Crystal  Space group  System  Functional  Remark  Result
Ag at the (10-12)[1-210] symmetric tilt grain boundary in hcp Ru  -  substituting for Ru, 2.92 solute atoms per nm²  PBEsol + Landauer transport  the same calculation in r2SCAN missed its lab check on pure metals' clean boundaries; may not be converged  ΔRA relative to the clean boundary 0.045 fΩ m²; resistance-area product 0.589 fΩ m²; average probability of electron reflection 50.5 %; Landauer conductance per unit area 0.8568 ×10¹⁵ S/m²
Cl-covered Si(110)  -  reaction SiH2(g) + Cl* → SiH2Cl* (insertion in a surface bond) at a surface Si atom, 1.25 nm² cell  rev-vdW-DF2//r2SCAN+rVV10  not checked against measurements; a structure isn't fully relaxed; includes the strain of a crowded layer  precursor-state adsorption energy before reaction (negative = bound) -0.49 eV; reaction energy relative to the separated reactants -2.55 eV
gas-phase dissociation MeCp⁺ → C5H4 (SMILES [C]1C=CC=C1) + CH3⁺  -  parent molecule: methylcyclopentadienyl radical  ωB97M-V//ωB97X-D3(BJ)  not checked against measurements; a ground state's spin is unsure  D(0 K) 6.28 eV
monoclinic ZrO2  P21/c  S on O's site, charge 0, on the O site with 3 Zr at 2.05 to 2.16 Å, atom: O with 3 Zr at 2.04 to 2.28 Å, 2.8 Å from the defect  HSE06 ΔSCF on r2SCAN geometries  such values missed their lab check  oxygen 1s core-electron binding energy minus its value at the same site in the defect-free lattice -0.27 eV; ΔEB(O 1s) relative to the perfect-crystal O site average -0.52 eV
Be-doped layered hexagonal ZnO (50% of cation sites, layers held flat)  -  stress-free, one quasi-random Zn24Be24O48 cell  HSE06 on r2SCAN+rVV10 geometries  this method missed its lab check  calculated bandgap (counting any defect levels) 4.31 eV
complexation equilibrium [Ga(HO2)(H2O)5]²⁺ + HO2⁻ ⇌ [Ga(HO2)2(H2O)4]⁺ + H2O in water  -  ligand, in any protonation state: peroxide  ωB97M-V/SMD//B3LYP-D4 with no outer waters  this method missed its lab check; the method's mean absolute error on like measurements is 8.1 log units  common logarithm of the equilibrium binding constant at 25 °C 16.9; standard Gibbs free energy of reaction at 25 °C -96.2 kJ mol⁻¹
subsurface interstitial O under the Rh(111) surface  -  the most weakly bound atom of an adsorbed layer of 5.3 O atoms/nm² (3 per cell), with the others left on the surface, most stable site 2.15 to 4.3 Å deep  BEEF-vdW on rescaled rev-vdW-DF2 geometries  the same calculation in rev-vdW-DF2 missed its lab check on pure metals  energy relative to the O adatom 2.88 eV
amorphous InGaZnO4 bearing 6.9 OH groups per square nanometer  -  surface O atom (bonded to H and Zn, and to Al of the adsorbate; 1.5 Å below the adsorbate-free surface's top heavy atom) beside reacted AlEt3 (split into C4H10Al (on O) and C2H5 (on Ga)), coverage 0.86 per nm²  r2SCAN on r2SCAN+rVV10 geometries  one small patch, and a learned potential made the glass; the surface is metastable, as it has a lower form; other products may be lower  initial-state Bader charge of O (no core hole) -1.46 e; QTAIM charge of O in the presence of the core hole, including the hole's charge -0.92 e
reaction TiCl4(g) + 1/2 Si2Cl6(g) + 7/2 H2(g) → TiSi(s) + 7 HCl(g)  -  -  r2SCAN+rVV10//rev-vdW-DF2  this method missed its lab check, putting depositions too far uphill  electronic energy change of the reaction, ΔE 5.67 eV; reaction Gibbs energy at 200 °C with all gaseous species at partial pressures of 1 bar 4.28 eV; reaction Gibbs energy at 300 °C with all gaseous species at partial pressures of 1 bar 3.99 eV; reaction Gibbs energy at 400 °C with all gaseous species at partial pressures of 1 bar 3.70 eV
2H-WSe2  -  Mg dopant on a W site (Mg_{W})  DD-RSH-CAM  -  0–0 transition energy for hole capture starting from charge state -2 1.10 eV; Franck-Condon shift dFC for capture of a hole by a center of charge -2 0.03 eV; emission peak energy for radiative hole capture in charge state -2 1.07 eV; free-to-bound emission linewidth at 300 K (hole capture in charge state -2) 0.09 eV
La3AlC  Pm-3m  r2SCAN structure  r2SCAN+SOC + Boltzmann transport with a constant mean free path  not checked against measurements  [ρ(B) − ρ(0)]/ρ(0) (orbital, B ⊥ J, mean of three axes, Bλ = 100 T nm) 3.4 %; [ρ(B) − ρ(0)]/ρ(0) (orbital, B ⊥ J, mean of three axes, Bλ = 1000 T nm) 79 %; orbital contribution to the longitudinal magnetoresistance at Bλ = 100 T nm, averaged over x, y and z 1.6 %; orbital contribution to the longitudinal magnetoresistance at Bλ = 1000 T nm, averaged over x, y and z 18 %
decomposition of adsorbed MoO2(HBr)(NH) to adsorbed MoO2(NH) and HBr over the Mo/N-terminated (001) surface of β-Mo2N  -  -  harmonic transition-state theory on rev-vdW-DF2  this method missed its lab check on barriers; only an estimate, as no saddle converged  log10 of the rate constant of the forward reaction in s⁻¹ at 200 °C 7.3; log10 of the rate constant of the forward reaction in s⁻¹ at 300 °C 8.3; log10 of the rate constant of the forward reaction in s⁻¹ at 400 °C 9.0; base-10 logarithm of the per-site reverse rate constant in s⁻¹ at 300 °C and unit coverages 6.3
monoclinic (P21/c) Hf0.5Zr0.5O2 where Y and Sc occupy 6.25% and 6.25% of the cation sites and compensating vacancies occupy 3.12% of the O sites  -  stress-free, one quasi-random Hf14Zr14Y2Sc2O62 cell  r2SCAN+rVV10  -  effective coordination number of yttrium 6.8; mean interatomic distance from Y to its bonded neighbors 2.259 angstrom; effective coordination number of hafnium 6.5; mean interatomic distance from Hf to its bonded neighbors 2.116 angstrom; effective coordination number of zirconium 6.5; mean interatomic distance from Zr to its bonded neighbors 2.135 angstrom
HfI4/O-terminated TiN(111), O filling the next N layer, one in three O bearing H  -  coverage 1.08 per nm², intact  r2SCAN+rVV10  an idealized termination  closest bonding distance of adsorbate Hf to surface O 2.02 angstrom; minimum H-bond length, surface O-H···I (H···acceptor distance) 2.29 angstrom; maximum adsorption-induced Hf–I bond length change 0.167 angstrom
gaseous Ru(allyl)2(cod)⁻  -  doublet, rearranged, anion of: bis(allyl)(1,5-cyclooctadiene)ruthenium  ωB97X-D3(BJ)  the ion is at best metastable  net Hirshfeld charge on the Ru atom 0.42 e; net Hirshfeld spin population at the Ru site 0.65
fourth intermediate in the aqueous cleavage of the Si-N bond of Si(OSiH3)(NH2)2-NHSiH3 (a cluster model of silicon oxynitride) by acid hydrolysis with H3O⁺  -  3 further explicit waters, etchant at 1 mol/L, associative path; at this point: adduct  ωB97M-V/SMD//B3LYP-D4  -  Wiberg bond order (WBO) of the silicon–nitrogen bond to the leaving group 0.68; central Si atomic charge (IAO) 1.76 e; IAO atomic charge on the departing N atom -1.19 e
one added water molecule (whole or as two hydroxyls) in amorphous Ga-Zn oxide (Ga:Zn = 5:1)  -  charge 0, as two hydroxyls, with O bonded to Ga at 1.91 Å, Zn at 2.08 Å, and O bonded to Ga at 1.95 Å, Zn at 2.08 Å, Ga at 2.09 Å  r2SCAN meta-GGA  a learned potential made the glass  highest harmonic wavenumber of the defect with the host atoms frozen 3761 1/cm; ⟨q_Bader⟩ of those O atoms -1.27 e
TaCl5 on Si-terminated TaSi2(10-12)  -  -  optB88-vdW//rev-vdW-DF2  the same calculation in rev-vdW-DF2 missed its lab check on binding energies  adsorption Gibbs free energy ΔG_ads(T, p) at T = 200 °C and p = 10 Pa, harmonic approximation -0.19 eV; adsorption Gibbs free energy ΔG_ads(T, p) at T = 300 °C and p = 10 Pa, harmonic approximation 0.10 eV; adsorption Gibbs free energy ΔG_ads(T, p) at T = 400 °C and p = 10 Pa, harmonic approximation 0.39 eV
splitting of chemisorbed CH3CH2CH3 into adsorbed CH3CH2CH2 and a hydrogen adatom on Si-terminated NbSi2(10-12)  -  -  harmonic transition-state theory on RPBE//rev-vdW-DF2  the reactant is unbound in this method, so this means little  log10 of the rate constant of the forward reaction in s⁻¹ at 200 °C -2.9; log10 of the rate constant of the forward reaction in s⁻¹ at 300 °C -0.4; log10 of the rate constant of the forward reaction in s⁻¹ at 400 °C 1.4
t-ZrO2:Ga (P42/nmc) with 6.25% Ga on the cation sublattice and 1.56% charge-compensating V_O on the O sublattice  -  clamped to the polar phase's (111) plane at -3% biaxial strain, in its own lowest orientation, one quasi-random Zr30Ga2O63 cell  r2SCAN+rVV10  not checked against measurements; the tetragonal cell is distorted, and is tetragonal only on average  direction-averaged optical permittivity 4.96
gaseous PCl2(OtBu)⁺  -  doublet, cation of: (tert-butoxy)dichlorophosphine  ωB97X-D3(BJ)  -  highest chlorine atomic spin population (Hirshfeld) 0.16; Hirshfeld α − β electron population of the tBuO ligand 0.16
hydroxylated wurtzite ZnO(0001) (5.6 bridging OH/nm²)  -  Cl atom (in ClH2Si; bonded to Si) of the adsorbed product of the step O-H* + SiH2Cl2 → O-SiH2Cl* + HCl, coverage 0.92 per nm²  r2SCAN+rVV10  the slab has an unscreened polarization field; the product may have lower forms  bond distance R(Cl–Si) 2.11 angstrom; height above the topmost non-hydrogen atom of the adsorbate-free surface 1.5 angstrom
zinc blende AlAs  F-43m  Mg dopant on an Al site (Mg_{Al}), charge -1, no free-carrier scattering, 1e20 defects/cm³  PBEsol (partly with r2SCAN force constants) + T-matrix and Boltzmann transport  the same calculation in r2SCAN missed its lab check on dopants that give free carriers; the defect's scattering is probably a little low  relative lowering of the 300 K lattice thermal conductivity 38 %; increase in thermal resistivity at 300 K 8.6 m K/kW
Si0.5Ge0.5(100)-(2×1), with one H on each dimer atom  -  etch step (*Ge)2(*GeH)SiH + H2O(g) → (*Ge)(*GeH)SiH(OH) + *GeH (H2O breaking the Si-Ge back bond), at the Si that starts bonded to H at 1.49, Ge at 2.38, Ge at 2.39 and Ge at 2.45 Å, whose 2.39 Å bond breaks, 1.22 nm² cell  transition-state theory on rev-vdW-DF2//r2SCAN+rVV10  r2SCAN+rVV10 missed its lab check on barriers; one random arrangement of the alloy  common logarithm of the rate in s⁻¹ per empty site for crossing the barrier from the gas at 1 Torr and 25 °C -16.1; common logarithm of the rate in s⁻¹ per empty site for crossing the barrier from the gas at 1 Torr and 250 °C -8.3; common logarithm of the rate in s⁻¹ per empty site for crossing the barrier from the gas at 1 Torr and 600 °C -4.0; base-10 logarithm of the first-order rate constant in s⁻¹ for reaction of the adsorbed reactant at 25 °C -10.5; base-10 logarithm of the first-order rate constant in s⁻¹ for reaction of the adsorbed reactant at 250 °C -1.6